Compound, System, Theory, Remark, Result
"InGaZnO4 (amorphous, low density, 4.75 g/cm³)", "O atom (bonded to 1 In and 2 Ga; 3.66 Å from the defect) at interstitial H (charge -1; as a hydroxyl; nearest metals Ga at 2.4 Å, In at 2.5 Å, In at 2.6 Å, In at 2.8 Å and Ga at 3.0 Å)", r²SCAN, "such values missed their lab check; a learned potential made the glass; it may ionize in a larger cell; metals trap two of the electrons, and in HSE06 such forms are almost never as stable as charge +1", ¹⁷O NMR quadrupolar coupling parameter C_Q 5.23 MHz; ηQ 0.62
amorphous form of In2O3, "O atom (bonded to 4 In at 2.10 to 2.23 Å) (the lower in coupling of 2 such), pristine, quenched model 2", r2SCAN with semicore states, such values missed their lab check; a learned potential made the glass, ¹⁷O NMR quadrupolar coupling parameter C_Q -2.89 MHz
amorphous In-Ga oxide (In:Ga = 1:1), "O atom (bonded to 2 In and 1 Ga; 3.13 Å from the defect) at an O vacancy holding one H (charge +1; as H on metal; the missing O was bonded to 3 In and 1 Ga; nearest metals Ga at 1.9 Å, In at 2.2 Å, In at 2.5 Å, In at 2.8 Å and In at 3.2 Å)", HSE06 on r2SCAN geometries, such values missed their lab check; a learned potential made the glass, ¹⁷O NMR quadrupolar coupling parameter C_Q 6.11 MHz
amorphous In-Ga-Zn-O (In:Ga:Zn = 1:4:1), "O atom (bonded to 1 In and 2 Ga at 1.90 to 2.14 Å), pristine, quenched model 2", HSE06 on r2SCAN geometries, such values missed their lab check; a learned potential made the glass, ¹⁷O NMR quadrupolar coupling parameter C_Q 3.59 MHz
amorphous oxide of In and Zn in the atomic ratio 1:3, "O atom (neighbours Zn at 1.88 Å (which has 3 O), Zn at 1.95 Å (4 O), Zn at 1.99 Å (4 O), Zn at 2.00 Å (4 O); 3.8 Å from the defect) at an O vacancy holding one H (charge -1; as H on metal; the missing O was bonded to 3 In and 1 Zn; nearest metals In at 1.7 Å, Zn at 2.0 Å, Zn at 2.2 Å, Zn at 2.7 Å and Zn at 3.0 Å)", HSE06 on r2SCAN geometries, "such values missed their lab check; a learned potential made the glass; it may ionize in a larger cell; metals trap two of the electrons, and in HSE06 such forms are almost never as stable as charge +1", ¹⁷O NMR quadrupolar coupling parameter C_Q 3.44 MHz; ηQ 0.13
amorphous In-Ga-Zn oxide (In:Ga:Zn = 1:3:6), "O atom (bonded to 2 In and 2 Zn at 2.01 to 2.23 Å), defect-free, quenched sample 1", LAK on r2SCAN geometries, such values missed their lab check; a learned potential made the glass, ¹⁷O NMR quadrupolar coupling parameter C_Q 2.95 MHz
amorphous In-Ga-Zn-O (In:Ga:Zn = 3:2:1), "O atom (bonded to 2 In and 1 Zn at 1.96 to 2.07 Å), pristine, quenched model 2", HSE06 on r2SCAN geometries, such values missed their lab check; a learned potential made the glass, ¹⁷O NMR quadrupolar coupling parameter C_Q 5.31 MHz
amorphous In-Ga-Zn oxide (In:Ga:Zn = 2:1:2), "O atom (bonded to 3 In and 1 Zn; 3.88 Å from the defect) at an O vacancy (charge +2; the missing O was bonded to 1 Ga and 3 Zn; nearest metals Ga at 1.8 Å, Zn at 2.0 Å, Zn at 2.2 Å, Zn at 2.7 Å and In at 3.6 Å)", LAK on r2SCAN geometries, such values missed their lab check; a learned potential made the glass, ¹⁷O NMR quadrupolar coupling parameter C_Q 1.95 MHz
amorphous Ga2O3, "O atom (bonded to 3 Ga; 3.44 Å from the defect) at an O vacancy (charge +2; the missing O was bonded to 3 Ga; nearest metals Ga at 2.1 Å, Ga at 2.1 Å, Ga at 2.3 Å, Ga at 2.7 Å and Ga at 3.1 Å)", HSE06 on r2SCAN geometries, such values missed their lab check; a learned potential made the glass, ¹⁷O NMR quadrupolar coupling parameter C_Q 6.27 MHz
amorphous In-Ga-Zn-O (In:Ga:Zn = 3:1:2), "O atom (bonded to 1 In, 1 Ga and 1 Zn; 3.19 Å from the defect) at an O vacancy (charge 0; the missing O was bonded to 3 In; nearest metals In at 1.3 Å, In at 1.9 Å, In at 2.6 Å, In at 3.6 Å and Zn at 3.8 Å)", LAK on r2SCAN geometries, such values missed their lab check; a learned potential made the glass, ¹⁷O NMR quadrupolar coupling parameter C_Q 3.69 MHz